HSE06 predicts that DyNbO4 (C2/c) has an electronic permittivity of 4.27, a refractive index of 2.07, a birefringence of 0.103, a reflectance below the gap of 0.121 and an electronic polarisability of 9.16 Å³ per formula unit. HSE06 gives InOF (Fddd) an electronic permittivity of 3.29, a refractive index of 1.81, a birefringence of 0.028, a reflectance below the gap of 0.084 and an electronic polarisability of 3.91 Å³ per formula unit. r2SCAN gives CaIr2P2 (P3_221, no. 154) an electronic permittivity of 29.0, an ionic permittivity of 15.7, a refractive index of 5.39, a birefringence of 0.584, a reflectance below the gap of 0.472 and an electronic polarisability of 19.2 Å³ per formula unit. r2SCAN and PBEsol+U predicts that Dy-211 (BaDy2CuO5) has an electronic permittivity of 5.22, an ionic permittivity of 13.1, a refractive index of 2.28, a birefringence of 0.168, a reflectance below the gap of 0.153 and an electronic polarisability of 17.1 Å³ per formula unit.